{"formula": "InGaZnO4 (amorphous, quench rate = 270 K/ps)", "case": "Zn atom (neighbours O at 1.91, 1.96, 2.00 and 2.08 Å; nearest metal Zn at 2.89 Å; 2.42 Å from the defect) at an O vacancy (charge +2; the missing O was bonded to 1 In, 1 Ga and 2 Zn; nearest metals In at 2.4 Å, Zn at 2.4 Å, Ga at 2.6 Å, Zn at 3.0 Å and Zn at 3.2 Å)", "xc": "HSE06 on r2SCAN geometries", "remark": "such values missed their lab check; a learned potential made the glass", "quadrupole coupling C_Q of ⁶⁷Zn [MHz]": 29.5, "field-gradient asymmetry η": 0.85}